Calculated properties

According to BEEF-vdW, on RPBE's structures, the (100) surface of ThRu3C in Pm-3m has an E_ads(N) from BEEF-vdW of -1.20 eV.